Calculated properties

crystal, space group, system, method, remark, result, experiment
Cd1 O6 Pt1 Sn2, Cmmm, -, r²SCAN+SOC, -, density of states within about 0.2 eV of the Fermi level 0.067 states/eV per atom, -
Gd2O3, R-3c, -, MACE-MPA-0 (machine-learned potential), -, highest zone-centre vibration of the computed cell 534.2 cm⁻¹, -
ordered CsLi2P0.5Sb0.5, Pmm2, -, HSEsol+SOC, -, volume 27.4 Å³/atom, -
ordered AgAlSe0.5S1.5, C2, -, LDA, doubtful: it includes the strain energy of another functional's geometry, formation energy -0.75 eV/atom, -
Al4P2AsSb, P3m1, -, GGA-PBEsol, -, hole mass (harmonic mean over directions) 0.275 m_e; shear modulus (Hill average) 37.22 GPa; Young's modulus (Hill average) 95.25 GPa; elastic constant C11 127.2 GPa; elastic constant C12 49.19 GPa, -
As1 F4 K1, C2, -, LDA, doubtful: it includes the strain energy of another functional's geometry, formation energy -2.58 eV/atom, -
Al1 Lu1 O6 Y2, R-3, -, r²SCAN, -, static dielectric constant 18.3, -
hexagonal Mn3Ge, P63/mmc, +2.4% biaxial strain in the (0001) plane, LDA (VWN), -, net magnetic moment 2.25 μB/atom, "unstrained Mn3Ge (D0_22, I4/mmm): saturation moment per atom = 0.23 μB (298 K, composition Mn3.4Ge)"